Simulation summary

- barium palladium hydride BaPdH2 (space group P4/mbm, tetragonal): PBEsol formation energy from the elements -0.56 eV per atom
- AlMgSiN3 (space group Cc, monoclinic): PBEsol formation energy from the elements -1.34 eV per atom
- tantalum antimonide TaSb (space group P63/mmc, hexagonal): r2SCAN+rVV10 formation energy from the elements 0.06 eV per atom
- yttrium zirconium tantalum oxide YZr2TaO8 (space group P2/c, monoclinic): HSE06 formation energy from the elements -3.44 eV per atom
- S3O8 (space group P1): r2SCAN+rVV10 formation energy from the elements -1.10 eV per atom
- LiSi2As3 (space group Cc, monoclinic): r2SCAN+D4 formation energy from the elements -0.26 eV per atom
- bismuth tin iodide Bi2SnI2 (space group R-3m, rhombohedral): vdW-DF3-opt2 formation energy from the elements -0.26 eV per atom
- CoPdO2 (space group P63/mmc): r2SCAN formation energy from the elements -1.06 eV per atom
- potassium cadmium iodide KCdI3 (space group Cmcm, orthorhombic): vdW-DF3-opt2 formation energy from the elements -0.93 eV per atom
- ordered MnSe0.5S0.5 (space group P63/mmc, hexagonal): r2SCAN formation energy from the elements -0.98 eV per atom
- RbRa4BaAg2 (space group P4/mmm): r2SCAN+rVV10 formation energy from the elements -0.03 eV per atom
- zinc beryllium sulfide Zn3BeS4 (space group Pmm2, orthorhombic): r2SCAN formation energy from the elements -1.02 eV per atom
- thallium selenide Tl5Se2 (space group R-3m, rhombohedral): PBEsol formation energy from the elements -0.21 eV per atom
- LaRh2Si (space group Cmcm): r2SCAN formation energy from the elements -1.07 eV per atom
- scandium(III) selenide (space group P-31m, trigonal): r2SCAN formation energy from the elements -1.92 eV per atom
- Rb(AsF3)(BF4) (space group P-1): r2SCAN formation energy from the elements -2.83 eV per atom
- magnesium mercury antimonide Mg5Hg3Sb (space group P63/mcm, hexagonal): PBEsol formation energy from the elements -0.22 eV per atom
- β-silver mercury iodide: PBE formation energy from the elements -0.30 eV per atom
- rhodium iridium oxide RhIrO4 (space group P21/c, monoclinic): PBEsol formation energy from the elements -0.91 eV per atom
- Pt2Cu2Ga intermetallic (space group I4/mmm, tetragonal): r2SCAN formation energy from the elements -0.36 eV per atom
- Ca2AcAsO6 (space group R3): PBEsol formation energy from the elements -2.67 eV per atom
- calcium nitride Ca6N (space group P-3m1, trigonal): BEEF-vdW formation energy from the elements -0.29 eV per atom
- BiZnCaSrAs (space group P3m1, trigonal): HSE06 formation energy from the elements -0.76 eV per atom
- CaGeF (space group R-3m, rhombohedral): r2SCAN formation energy from the elements -2.35 eV per atom